Computed values

When HCOOH/a-HfO2 (6.7 F nm⁻²) (adsorbed as the whole molecule, 0.84 per square nanometre) is calculated with r²SCAN+rVV10 (remark: one small patch, and a learned potential made the glass; the surface is metastable, as it has a lower form; at best metastable, as a reacted form is lower in r2SCAN+rVV10; a bond of the surface opens), the length of the shortest adsorbate-to-surface O-Hf bond is 2.23 Å, the closest H···F hydrogen-bonding contact, adsorbate O-H as donor is 1.44 Å, the largest change in C-O bond length on adsorption is -0.069 Å, the largest change in O-H bond length on adsorption is 0.061 Å and the largest change in C-H bond length on adsorption is -0.007 Å.